Simulation summary

[MACE-MPA-0 (machine-learned potential)] Lu3 S1 Sb2 (P3̄m1): modulus of rigidity (Hill average) = 40.54 GPa, E_VRH = 102.1 GPa, C11 = 115.5 GPa, C12 = 36.32 GPa, C13 = 55.02 GPa, C33 = 112.8 GPa
[MACE-MPA-0 (machine-learned potential)] Rh1 Y3 Zn2 (P4/mmm): modulus of rigidity (Hill average) = 32.47 GPa, E_VRH = 84.21 GPa, C11 = 112.0 GPa, C12 = 55.50 GPa, C13 = 49.88 GPa, C33 = 91.13 GPa